Simulation summary

When O/Cl:Ge(100)-(2×1) (one Cl on every dimer atom, 6.3 O nm⁻²) (1.28 nm² slab cell) is calculated with rev-vdW-DF2//r2SCAN+rVV10 (remark: a rebuilt layer, which a real surface needn't reach; r2SCAN+rVV10 missed its lab check on level shifts), the ΔV$_{vac}$ relative to the unmodified surface, referenced to the bulk-like potential in the slab interior is 0.00 eV.